Computed values

Cu2PtSc (#123), (001) face; r²SCAN; γ_surf 1.24 J/m2
Sc3Ni2 (R-3), (12-32) surface, no spin; r²SCAN; γ_surf 1.45 J/m2
In3Ni2Sc3 (#189), (21-31) face, nonmagnetic calculation; r²SCAN; γ_surf 1.36 J/m2
Fe5CoGa2 (Pbam), (010) surface; r²SCAN; γ_surf 2.23 J/m2
CuGdSb2 (#129), (100) face; r²SCAN; γ_surf 0.86 J/m2
SnHf3O8 (#3), (11-1) face; r²SCAN; γ_surf 1.53 J/m2
Al2PbS4 (#66), (023) face; r²SCAN; γ_surf 0.30 J/m2
ordered Mg0.25Zn0.75Te (#115), (113) face; r2SCAN+rVV10; γ_surf 0.50 J/m2
Li2MgSiSe4 (Pmn21), (110) surface; r²SCAN; γ_surf 0.31 J/m2
HgMg2Se3 (#9), (101) face; r2SCAN+rVV10; γ_surf 0.52 J/m2
Sr2PdSn6 (Cmce), (101) surface; GGA-PBEsol; γ_surf 0.74 J/m2
BaSm2FeS5 (I4/mcm), (102) surface; r²SCAN; γ_surf 0.61 J/m2
Cu2Al2Te3S (C2), (110) surface; r2SCAN+rVV10; γ_surf 0.53 J/m2
AlCo4 (#87), (211) face; r²SCAN; γ_surf 2.41 J/m2
Ti3PtN2 (#194), (10-12) face; r²SCAN; γ_surf 1.99 J/m2
Ta7Nb8C16Bi (P-1), (10-3) surface; r²SCAN; γ_surf 1.34 J/m2
Sn2Cd2SbAs3 (#5), (31-1) face; r2SCAN+rVV10; γ_surf 0.64 J/m2
Ag2HgSnSe3S (Cm), (110) surface; r2SCAN+rVV10; γ_surf 0.39 J/m2
Pt8Ni (#139), (301) face; r²SCAN; γ_surf 1.71 J/m2
LuBi(BO3)2 (R-3), (01-12) surface; r²SCAN; γ_surf 0.83 J/m2
Hf2TiN (P63/mmc), (10-12) surface; r²SCAN; γ_surf 2.08 J/m2
LiKS (#129), (001) face; r²SCAN; γ_surf 0.19 J/m2
BiPd6Tm (#225), (331) face; r²SCAN; γ_surf 1.40 J/m2
Pd4B (C2/c), (24-1) surface; RPBE; γ_surf 1.15 J/m2
V6SnO12 (#148), (10-11) face; r²SCAN; γ_surf 0.92 J/m2
Ga2BaSiSe6 (#1), (100) face; r²SCAN (remark: may be polar); γ_surf 0.48 J/m2
Ba2Y(BO3)2Cl (P21/m), (001) surface; r²SCAN; γ_surf 0.36 J/m2
Sr2Ca2P2O (I4/mmm), (001) surface; r2SCAN+rVV10; γ_surf 0.65 J/m2
NiSr2Ge3 (#69), (012) face, nonmagnetic calculation; r²SCAN; γ_surf 0.84 J/m2
Sr3SiO (Pnma), (110) surface; r2SCAN+rVV10; γ_surf 0.95 J/m2
PtIr2 (#164), (01-12) face; r²SCAN; γ_surf 2.40 J/m2
CoSrLi2O4 (#121), (100) face; r²SCAN; γ_surf 0.97 J/m2